DFT results

Q: What does r2SCAN-D4//ωB97X-D3(BJ) give for the dissociation of TiCl3(OSiH3) into TiCl2(OSiH3) and Cl in the gas phase (remark: not checked against measurements)?
A: The bond dissociation energy at 0 K is 4.27 eV.

Q: What does CCSD(T)//ωB97X-D3(BJ) give for the gas-phase dissociation SiH3(OEt) → SiH3 + OEt (remark: not checked against measurements; a structure keeps a stray imaginary mode)?
A: The bond dissociation energy at 0 K is 4.74 eV.

Q: What does ωB97M-V//ωB97X-D3(BJ) give for the dissociation of WSCl2 into WSCl and Cl in the gas phase (remark: not checked against measurements; a ground state's spin is unsure)?
A: The bond dissociation energy at 0 K is 4.54 eV.

Task: estimate the CCSD(T)//ωB97X-D3(BJ) result for the gas-phase dissociation Zn(iBu) → Zn + iBu (remark: not checked against measurements).
Answer: bond dissociation energy at 0 K 0.65 eV

Q: What does B2GP-PLYP-D3(BJ)//ωB97X-D3(BJ) give for the gas-phase dissociation HfF2Cl2 → HfFCl2 + F (remark: not checked against measurements)?
A: The bond dissociation energy at 0 K is 6.87 eV.

Task: estimate the B2GP-PLYP-D3(BJ)//ωB97X-D3(BJ) result for the gas-phase dissociation Ru(CO)3(CNMe) → Ru(CO)3 + CNMe (CNMe: methyl isocyanide) (remark: not checked against measurements).
Answer: bond dissociation energy at 0 K 2.15 eV

Q: What does CCSD(T)//ωB97X-D3(BJ) give for the dissociation of InClBr2 into InBr2 and Cl in the gas phase (remark: not checked against measurements)?
A: The bond dissociation energy at 0 K is 3.64 eV.

Task: estimate the ωB97M-V//ωB97X-D3(BJ) result for the gas-phase dissociation GaCl → Ga + Cl (remark: not checked against measurements).
Answer: bond dissociation energy at 0 K 4.75 eV

Task: estimate the B2GP-PLYP-D3(BJ)//ωB97X-D3(BJ) result for the gas-phase dissociation AlPhCl2 → AlPhCl + Cl (remark: not checked against measurements).
Answer: bond dissociation energy at 0 K 5.08 eV

Q: What does r2SCAN-D4//ωB97X-D3(BJ) give for the removal of CH3 from gaseous CH3CHF to leave CHF (parent molecule: 1-fluoroethyl radical) (remark: not checked against measurements)?
A: The bond dissociation energy at 0 K is 3.88 eV.

Task: estimate the r2SCAN-D4//ωB97X-D3(BJ) result for the dissociation of FeCl2(CO)4 into FeCl(CO)4 and Cl in the gas phase (remark: not checked against measurements; the double hybrid and the other functionals disagree).
Answer: bond dissociation energy at 0 K 2.33 eV

Q: What does B2GP-PLYP-D3(BJ)//ωB97X-D3(BJ) give for the gas-phase dissociation GeMeCl2 → GeMeCl + Cl (remark: not checked against measurements)?
A: The bond dissociation energy at 0 K is 2.61 eV.

Q: What does r2SCAN-D4//ωB97X-D3(BJ) give for the gas-phase dissociation ZnMe(NCO) → Zn(NCO) + CH3 (remark: not checked against measurements)?
A: The bond dissociation energy at 0 K is 3.12 eV.

Task: estimate the r2SCAN-D4//ωB97X-D3(BJ) result for the gas-phase dissociation Pt(CO)2(SMe2) → Pt(CO)2 + Me2S (remark: not checked against measurements).
Answer: bond dissociation energy at 0 K 0.91 eV

Q: What does ωB97M-V//ωB97X-D3(BJ) give for the gas-phase dissociation Et2O → OEt + C2H5 (parent molecule: diethyl ether) (remark: not checked against measurements; a structure keeps a stray imaginary mode)?
A: The bond dissociation energy at 0 K is 3.52 eV.

Q: What does PBE0-D3(BJ)//ωB97X-D3(BJ) give for the gas-phase dissociation Mo(iPr)Cl5 → Mo(iPr)Cl4 + Cl (remark: not checked against measurements)?
A: The bond dissociation energy at 0 K is 1.48 eV.